Computed values

r2SCAN gives intermetallic Re<sub>3</sub>Fe<sub>13</sub>(111) [Amm2, No. 38] an E<sub>surf</sub> of 2.73 J m-2.